Simulation summary

1. RaCuAmO2(BO3) (P4bm, No. 100): r2SCAN+U field gradient Vzz (B) 2.75 ×10²¹ V/m², field gradient's asymmetry (B) 0.01, quadrupole coupling size (B) 2.70 MHz, highest NQR line (B) 1.35 MHz
2. Li3Cu4CrO8 (C2/m): r2SCAN+U mean Bader basin volume (Li) 3.0 Å³, mean Bader basin volume (Cu) 8.8 Å³, mean Bader basin volume (Cr) 6.8 Å³, mean Bader basin volume (O) 11.9 Å³
3. TiVMoMn (P4mm, No. 99): r²SCAN states at the Fermi level per eV per atom of its element (Ti 3d) 1.32, states at the Fermi level per eV per atom of its element (V 3d) 0.90, states at the Fermi level per eV per atom of its element (Mo 4d) 0.78, states at the Fermi level per eV per atom of its element (Mn 3d) 0.95
4. Rb4ScSbCl12 (P4/mmm, No. 123): r2SCAN+rVV10 shifted to the HSE06 gap calculated onset above band gap 0.27 eV, onset of direct absorption at 10 per μm 2.86 eV, direct absorption at 589 nm 0.00 per μm, efficiency of an ideal solar cell 0.5 μm thick by direct absorption 10.9 %